We ran r2SCAN on RuCo₂NiSi₈ (space group R3m) (at 7.5 gigapascals) and found that its volume per atom is 12.7 A^3/atom.
We ran r2SCAN on WTiSi₂ (space group Pmc2₁) (uniaxially strained by +1.5% along [010]) and found that its distance from tungsten to the furthest atom in its first coordination sphere is 2.617 angstrom and its average strain perpendicular to the loading direction is -0.445 %.
When Cd₂SeTe (space group P-4m2) is calculated with r2SCAN (remark: doubtful: it includes the strain energy of another functional's geometry), the formation energy per atom is -0.64 eV per atom.
We ran HSE06@PBE on Mg2ZnO3 (space group P-3m1) (+1.5% biaxial strain in the (0001) plane) and found that its theoretical band gap Eg is 4.83 eV.
We ran PBE on AgAsO₃ (space group C2/c) (+5.4% shear, axes [100] and [010]) (remark: without LO-TO splitting) and found that its top zone-centre optical mode is 855 cm^-1.
We ran PBE on HfSSe (space group P2/m) (ε_biax = +1.5% in the (100) plane) and found that its theoretical min. direct gap is 0.769 eV.
We ran PBEsol on YB₆ (yttrium hexaboride) (space group Pm-3m) (remark: without LO-TO splitting) and found that its top zone-centre optical mode is 1367 cm^-1.
We ran LDA on Cd3Ga2SnO8 (space group Cm) (+2.4% biaxial strain in the (001) plane, other dimensions held) and found that its average electron effective mass is 0.13 m_e.